Calculated properties

We ran HISS on the (100) surface of Fr2PtH2 (francium platinum hydride) (space group I4/mmm) (film thickness 8.8 Å) (remark: doubtful: it includes the strain energy of another functional's geometry) and found that its surface energy is 0.36 J/m2.
We ran GGA-PBEsol on the (110) surface of ordered PdIn0.5Ga0.5 (space group P4/mmm) (film thickness 4.3 Å) and found that its surface energy is 1.05 J/m2.
We ran r2SCAN+SOC on the (110) surface of TiSnS3Se (space group Imm2) (film thickness 10.1 Å) (remark: doubtful: it includes the strain energy of another functional's geometry) and found that its surface energy is 0.39 J/m2.
When the (110) surface of Ta3Mo2 (space group I4/mmm) (4.5 Å film) is calculated with EAM (force field), the surface energy is 2.08 J/m2.
When the (110) surface of intermetallic WRu2Ga (space group P4/mmm) (film thickness 4.2 Å) is calculated with PET-OMAD-S (machine-learned potential), the surface energy is 2.24 J/m2.
When the (11-20) surface of ordered CdS0.2Se0.6Te0.2 (space group R3m) (film thickness 6.5 Å) is calculated with PBEsol+D3 (remark: doubtful: it includes the strain energy of another functional's geometry), the surface energy is 0.54 J/m2.
We ran GGA-PBEsol on the (110) surface of intermetallic LaYRhCu (space group F-43m) (film thickness 9.9 Å) and found that its surface energy is 0.92 J/m2.
When the (100) surface of Li2RuSnO6 (lithium ruthenium tin oxide) (space group Pnn2) (film thickness 9.8 Å) is calculated with r²SCAN, the surface energy is 0.64 J/m2.